DFT results

Compound	Space group	Case	Theory	Remark	Result	lab value
TaV$_{5}$Cr$_{2}$	#139	-	MACE-MPA-0 (machine-learned potential)	-	formation energy 0.00 eV per atom	-
Mn$_{2}$Pt$_{5}$Zn	#55	(100) surface, 13.6 Å thick film	r2SCAN	-	net magnetic moment 1.16 μB per atom	-
Sc$_{3}$Ir$_{2}$Sn	#123	(110) surface, 8.8 Å thick film	HSE06	-	work function 3.90 eV	-
face-centered cubic metallic rhodium	-	-	r2SCAN	-	lattice constant a 3.805 Å; density 12.41 g/cm³; mean distance to the nearest neighbour 2.690 Å; shortest distance between two atoms 2.690 Å	a = 3.803 Å (fcc, 298 K), density = 12.41 g/cm³ (at STP)
CoI$_{3}$	#12	-	HSE06	-	theoretical band gap 1.63 eV	-
In$_{5}$Ga$_{2}$P$_{6}$As	#160	neutral P self-interstitial (P$_{\mathrm{i}}$), 42-site supercell, all Δμ = 0 relative to the elemental phases	PBEsol	-	formation energy 2.24 eV	-
La$_{4}$Te$_{3}$S	#166	-	r2SCAN	-	theoretical band gap 0.00 eV	-
TiTa3Co7Cu	P3m1	-	r²SCAN+rVV10	doubtful	density of states within about 0.4 eV of the Fermi level 1.046 states/eV per atom; spin polarisation near the Fermi level -8.06 %; largest spin moment on one atom 1.613 μB	-
Cr$_{3}$Fe$_{3}$GeAs$_{2}$	#157	-	r2SCAN	-	density of states within about 0.4 eV of the Fermi level 0.996 states/eV per atom; spin polarisation near the Fermi level -11.09 %; largest spin moment on one atom 2.792 μB	-
LiBaBi	#194	(11$\bar{2}$0) surface, 12.4 Å thick film	r2SCAN	-	ionization potential 3.35 eV	-
Tl2TiCl2Br4	C2/m	(001) surface, 11.7 Å film	HSE06	-	theoretical band gap 2.84 eV	-
titanium orthosilicate (TiSiO$_{4}$)	#186	(10$\bar{1}$0) surface, 4.8 Å thick film	PBEsol	-	surface energy 1.26 J/m²	-
Cd$_{4}$SSe$_{3}$	#12	(010) surface, 5.9 Å thick film	PBEsol	-	surface energy 0.71 J/m²	-
Zn$_{7}$Ga$_{3}$	#2	neutral Zn vacancy defect (v$_{\mathrm{Zn}}$) (site 2 of 4), 30-atom supercell	r2SCAN	-	mean outward shift of the defect site's first shell of neighbours -0.099 Å; largest shift of a host atom 0.239 Å	-
Cu$_{5}$In	#189	(10$\bar{1}$0) surface, 11.9 Å thick film	HSE06	doubtful	density of states within about 0.2 eV of the Fermi level 0.314 states/eV per atom	-
Rb$_{2}$NaLiTe$_{2}$	#115	-	HSE06	-	theoretical widest gap near the Fermi level 2.916 eV; theoretical gap between filled and empty levels 2.916 eV	-
InGa4PSb4	R3m	(11-20) surface, 8.6 Å film	HSE06	-	electron affinity 3.78 eV	-
RhPt$_{2}$Al$_{4}$	#12	-	r2SCAN	-	volume 15.1 Å³ per atom	-
HfAuIn	Cmcm	(001) surface, 5.1 Å film	rev-vdW-DF2	doubtful: it includes the strain energy of another functional's geometry	surface energy 1.46 J/m²	-
TaNb3Mo4	Pmmm	neutral Nb vacancy (site 1 of 2), 32-atom cell	r2SCAN	-	density of states within about 0.4 eV of the Fermi level 0.769 states/eV per atom	-
Fe$_{2}$PtNi	#139	neutral Ni vacancy defect (v$_{\mathrm{Ni}}$), 32-atom supercell	HSE06	-	density of states within about 0.4 eV of the Fermi level 0.386 states/eV per atom; spin polarisation near the Fermi level -51.49 %; net spin moment of the cell 59.29 μB; largest spin moment on one atom 3.389 μB	-
Ba$_{6}$Mg$_{2}$In	#69	neutral Ba vacancy defect (v$_{\mathrm{Ba}}$) (next to 9 Ba, 1 In and 3 Mg), 27-site supercell, all Δμ = 0 relative to the elemental phases	r²SCAN+SOC	doubtful: it includes the strain energy of another functional's geometry	formation energy 1.54 eV	-
SrZnOTe	#186	(11$\bar{2}$0) surface, 4.2 Å thick film	r2SCAN	-	ionization potential 5.08 eV	-
TaV$_{3}$Pt$_{8}$Ni$_{4}$	#23	-	r²SCAN+rVV10	-	density of states within about 0.4 eV of the Fermi level 0.796 states/eV per atom; spin polarisation near the Fermi level 43.98 %; largest spin moment on one atom 1.192 μB	-
Hf4Ti2CN5	P3m1	neutral N-on-C antisite, 48-atom cell	HSE06	-	density of states within about 0.4 eV of the Fermi level 0.252 states/eV per atom	-
BaSr3Zr4O12	Pm	La substituting for Zr (site 1 of 2), 1 in 8	r2SCAN	-	lattice constant a 5.886 Å; lattice constant b 8.369 Å; lattice constant c 5.922 Å; mean distance from the doped site to its 6 nearest neighbours 2.314 Å; change in volume per atom 3.100 %	-
tantalum(IV) sulfide (TaS$_{2}$)	#166	-	r²SCAN+D3(BJ)	-	density of states within about 0.4 eV of the Fermi level 0.435 states/eV per atom; shear modulus (Hill average) 26.42 GPa; Young's modulus (Hill average) 66.97 GPa; elastic constant C11 170.9 GPa; elastic constant C12 43.38 GPa; elastic constant C13 10.23 GPa	-
Pt$_{3}$AuZn$_{2}$	#123	neutral Pt vacancy defect (v$_{\mathrm{Pt}}$) (next to 4 Au, 4 Pt and 4 Zn), 24-atom supercell	HSEsol	-	density of states within about 0.4 eV of the Fermi level 0.253 states/eV per atom	-
La$_{2}$Fe$_{2}$Al$_{2}$C	#12	(010) surface, 4.2 Å thick film	HISS+SOC	-	density of states within about 0.2 eV of the Fermi level 0.452 states/eV per atom	-
Zr8CN7	P4/mmm	neutral N vacancy (site 1 of 4), 32-atom cell	HSE06	-	density of states within about 0.4 eV of the Fermi level 0.288 states/eV per atom	-
double perovskite In$_{2}$MnNiO$_{6}$	-	(010) surface, 8.0 Å thick film	PBEsol	-	largest spin moment on one atom 2.628 μB	-
SbSe$_{2}$	#12	two-dimensional crystal, number of layers: 1	r²SCAN+D3(BJ)	-	ionization potential 5.24 eV	-